Computed values

| compound | space group | system | method | result | measured |
|---|---|---|---|---|---|
| 2H-tungsten disulfide | - | neutral v_S center, (0001)-oriented, in-plane biaxial strain of +2.4%, supercell size 24 atoms | GFN1-xTB (tight binding) | computed max. energy gap near EF 0.214 eV; computed gap between the highest occupied and lowest unoccupied levels 0.214 eV | undoped WS2 (layer-type, P63/mmc): band gap = 1.35 eV |
| SnSi5C6 | Pm | Ga_Si center (site 1 of 5), 1 of 10 replaced | DFT (PBEsol) | computed max. energy gap near EF 1.043 eV; computed gap between the highest occupied and lowest unoccupied levels 0.000 eV | - |
| SnGeSSe3 | - | Al substituting for Ge in a sheet, 16.7% Al | WC | computed max. energy gap near EF 0.318 eV; computed gap between the highest occupied and lowest unoccupied levels 0.000 eV | - |
| Si3GeO8 | C2 | Al_Si center (site 1 of 2), 1 of 12 replaced | hybrid DFT (HSE06) | computed max. energy gap near EF 5.865 eV; computed gap between the highest occupied and lowest unoccupied levels 0.623 eV; total magnetization of the cell 1 Bohr magnetons; largest local magnetic moment (spin contribution) 0.217 Bohr magnetons | - |
| defect chalcopyrite mercury thiogallate | - | Cd_Hg center, 1 of 5 replaced | HSE06@PBE | computed max. energy gap near EF 2.720 eV; computed gap between the highest occupied and lowest unoccupied levels 2.720 eV | undoped HgGa2S4 (defect chalcopyrite, I-4): band gap = 2.84 eV (298 K) |
| Sn3GeO8 | Cmmm | neutral v_Sn center (site 1 of 2), calculated in a cell of 24 atoms | vdW-DF-C09 | computed max. energy gap near EF 0.536 eV; computed gap between the highest occupied and lowest unoccupied levels 0.000 eV | - |
| antimony pentoxide (Sb2O5) | Cmcm | N_O center (site 3 of 3), 1 of 30 replaced | HSE06@PBE | computed max. energy gap near EF 1.845 eV; computed gap between the highest occupied and lowest unoccupied levels 1.845 eV; total magnetization of the cell 1 Bohr magnetons; largest local magnetic moment (spin contribution) 0.280 Bohr magnetons | Sb2O5 (phase not stated): band gap = 3.0 eV (anodic passive film on the metal) |
| InGa2Al3P6 | Cm | neutral In-on-Ga antisite (site 2 of 2), 36-atom cell | DFT (PBEsol) | computed max. energy gap near EF 1.359 eV; computed gap between the highest occupied and lowest unoccupied levels 1.359 eV | - |